Calculated properties

[r²SCAN] wurtzite GaN with Zn on 16.7% of the cation sites and Ti on 16.7% of the cation sites, (0001) film at -2% biaxial strain, one quasi-random Ga32Zn8Ti8N48 cell, single domain (remark: not checked against measurements): piezoelectric constant e33 = 0.52 C/m², piezoelectric constant e31 = -0.56 C/m², piezoelectric constant e15 = -0.30 C/m², piezoelectric constant e31,f of a clamped film = -0.73 C/m²
[transition-state theory on r2SCAN+rVV10] bare Cu(111), reaction C5H9O2* + H2O → tBuCOOH + OH* at a full inhibitor layer of pivalic acid (bound by tBuCOOH → C5H9O2* + ½ H2; 3.4 per nm²), 1.48 nm² cell, gas at 10 Pa (remark: this method missed its lab check on layers' densities and losses; a higher saddle may lie on the way): Arrhenius activation energy of the reaction from the adsorbed state (250 °C) = 0.71 eV, log10 of the prefactor of the reaction from the adsorbed state in s⁻¹ (250 °C) = 13.8, log10 of the rate constant of the reaction from the adsorbed state in s⁻¹ (250 °C) = 6.9, log10 of the reaction probability per collision (250 °C) = -4.4